Computed values

Within r2SCAN, intermetallic Nd2Co3Al9 (Cmcm) is found to have a spectral reflectance R(λ) at 450 nm of 53 %, a spectral reflectance R(λ) at 550 nm of 52 %, a spectral reflectance R(λ) at 633 nm of 51 % and a spectral reflectance R(λ) at 650 nm of 52 %.
Within r2SCAN+rVV10, cesium telluride (Cs2Te2) (P-62m) is found to have a Te–Te nearest-neighbor distance of 2.79 Å and a shortest Cs–Te bond length of 3.82 Å.
rubidium gadolinium iodide (Rb3GdI6) (C2) was studied in r2SCAN+rVV10, where its electron density-of-states effective mass equals 25 m0, its N_c at 300 K equals 3e+21 cm⁻³, its energy separation to the next conduction band of the same spin equals 0.04 eV, its E_CBM(opposite spin) − E_CBM equals 0.91 eV, its hole eff. mass equals 4.6 m0 and its effective hole mass for density of states calculations equals 5.1 m0.
Within r2SCAN, MnTiVSe2S2 (Cm) is found to have a V_zz at the Mn nucleus of -1.93 ×10²¹ V/m², an EFG asymmetry parameter η at the Mn site of 0.13, a size of the Mn NMR quadrupolar coupling C_Q of 15.4 MHz, a highest nuclear quadrupole resonance frequency of manganese of 4.60 MHz, a V_zz at the Ti nucleus of -2.58 ×10²¹ V/m² and an EFG asymmetry parameter η at the Ti site of 0.08.
Within r2SCAN, intermetallic TaNbFe2 (Fm-3m) is found to have an elastic constant C11 of 301 GPa, an elastic constant C12 of 139 GPa and an elastic constant C44 of 66.6 GPa.
intermetallic La3RuPt (Pnma) was studied in r2SCAN, where its V/N equals 27 Å^3/atom.
Within r2SCAN + SOC, radium platinum sulfide (RaPt2S4) (P21/m) is found to have a r²SCAN bandgap including SOC of 1.45 eV.
intermetallic Gd5Ir2 (C2/c) was studied in r2SCAN, where its formation enthalpy equals -0.6 eV atom⁻¹.
sodium yttrium plutonium telluride (Na3YPu2Te6) (C2/m) was studied in r2SCAN+rVV10, where its V_zz at the Y nucleus equals -0.157 ×10²¹ V/m² and its EFG asymmetry parameter η at the Y site equals 0.38.
Within r2SCAN+rVV10 shifted to the HSE06 gap, S1 Se2 (P1) is found to have a computed absorption edge offset above E_g of 0.12 eV, a lowest photon energy with direct absorption coefficient α_dir ≥ 10 μm⁻¹ of 2.66 eV, a direct absorption coefficient at 589 nm of 0.00 per μm and a maximum theoretical PV efficiency for a 0.5-micrometer-thick absorber (direct absorption only) of 18.2 %.
Within r2SCAN, intermetallic Pd2PtAg (Cmmm) is found to have a formation enthalpy of -0.1 eV atom⁻¹.
yttrium nickel ruthenium boride (YNi2RuB) (P4/mmm) was studied in r2SCAN, where its Bader volume averaged over Y sites equals 13.3 Å^3, its Bader volume averaged over Ni sites equals 13.5 Å^3, its Bader volume averaged over Ru sites equals 17.9 Å^3 and its Bader volume averaged over B sites equals 7.8 Å^3.
intermetallic CaLaPdZn (F-43m) was studied in r2SCAN, where its unscreened Drude plasma energy equals 4.59 eV, its position of the lowest plasmon resonance equals 10.46 eV, its solar absorptance of an opaque sample equals 42 %, its luminous transmittance of a 10 nm thick film equals 31 % and its average imaginary part of the interband relative permittivity (800–2500 nm) equals 26.
T′-Sm2CuO4 was studied in r2SCAN, where its modulus of rigidity equals 70.4 GPa, its Young's modulus (Y) equals 184 GPa, its transverse contraction ratio equals 0.30, its density equals 7.77 g/cm³, its bulk modulus under hydrostatic loading equals 154 GPa and its universal anisotropy index A^U equals 1.5.
calcium zinc fluoride (Ca2Zn7F18) (P-1) was studied in r2SCAN, where its electron density-of-states effective mass equals 0.51 m0, its N_c at 300 K equals 9e+18 cm⁻³, its CB1–CB2 separation equals 2.65 eV, its hole eff. mass equals 11 m0, its effective hole mass for density of states calculations equals 11 m0 and its effective density of states in the valence band at 300 K equals 8.8e+20 cm⁻³.
Cu1 O8 Rb6 Si2 (P-1) was studied in r2SCAN, where its shortest Si–O bond length equals 1.62 Å, its shortest Cu–O bond length equals 1.96 Å and its shortest Rb–O bond length equals 2.77 Å.